## tetragonal BaGaZn3(100) surface [I4mm], 9.0 Å film
HSE06 results
remark: doubtful: it includes the strain energy of another functional's geometry
surface formation energy: 0.72 J m-2

## Ir3Co4Pt [P4mm], (110) surface, 7.5 Å film
r2SCAN results
surface formation energy: 2.53 J m-2

## tetragonal PbO2 (lead dioxide) [I4/m], (110) slab, 15.9 Å film
r2SCAN results
surface formation energy: 0.45 J m-2

## tetragonal HfPdTaTi(110) surface [P4mm], 11.4 Å film
mBEEF results
remark: doubtful: it includes the strain energy of another functional's geometry
surface formation energy: 2.02 J m-2

## Cs2FeF6 [P-3m1], (11-20) surface, 9.1 Å film
r2SCAN results
surface formation energy: 0.24 J m-2

## orthorhombic Ga4Mg2Zn3(110) surface [Fmmm], 4.4 Å film
PBEsol results
remark: doubtful: the cells may differ in a second way, such as a distortion that only some of them made, so their differences needn't come from the stated change
surface formation energy: 0.80 J m-2

## monoclinic MoTi4(100) surface [P21/m], 8.9 Å film
HISS results
remark: doubtful: it includes the strain energy of another functional's geometry
surface formation energy: 2.38 J m-2

## TaNb2C3 [P4/nmm], (100) surface, 9.4 Å film
PBEsol results
surface formation energy: 3.42 J m-2

## Sc4PtNi3 [R-3m], (11-20) surface, 4.5 Å film
HSE06 results
remark: doubtful: it includes the strain energy of another functional's geometry
surface formation energy: 1.29 J m-2

## Ge2Si2C [Cm], (010) surface, 5.4 Å film
r2SCAN+rVV10 results
surface formation energy: 1.60 J m-2

## tetragonal AlC2Hf(110) surface [P4/mmm], 11.3 Å film
PET-OMat-S (machine-learned potential) results
surface formation energy: 1.12 J m-2

## Ruddlesden-Popper strontium orthotitanate(100) surface, 5.8 Å film
SevenNet-0 (machine-learned potential) results
surface formation energy: 1.03 J m-2

## monoclinic Cu2InPd8(100) surface [C2/m], 13.2 Å film
HSEsol results
remark: doubtful: it includes the strain energy of another functional's geometry
surface formation energy: 1.78 J m-2

## cubic AcClS(110) surface [F-43m], 7.4 Å film
r2SCAN+rVV10 results
surface formation energy: 0.66 J m-2

## tetragonal NOSbTh2(100) surface [I-4m2], 12.0 Å film
LDA results
remark: doubtful: it includes the strain energy of another functional's geometry
surface formation energy: 1.57 J m-2

## Zr2TaFe [P4mm], (110) surface, 8.8 Å film
HSE06 results
remark: doubtful: it includes the strain energy of another functional's geometry
surface formation energy: 1.76 J m-2